DFT results

1. gaseous BCl2I⁻, doublet, anion of: dichloroiodoborane: ωB97X-D3(BJ) centre-to-ligand B–Cl distance 1.833 Å, B-I internuclear distance 2.244 Å, angle subtended at B by two Cl atoms 113 deg, ∠Cl–B–I 112 deg
2. activated complex through which BCl3 and AlI3 exchange ligands in the gas phase to form BCl2I and AlClI2, spin multiplicity 1, reaction step 1/2: ωB97X-D3(BJ) B–Cl separation for the bond that undergoes scission in the reaction 1.85 Å, MBO of the B–Cl bond that breaks in the reaction 0.96, Al–I separation for the bond that undergoes scission in the reaction 2.50 Å, MBO of the Al–I bond that breaks in the reaction 0.99, B–I distance (bond formed in the reaction) 2.81 Å, B–I Mayer BO (bond made in the reaction) 0.34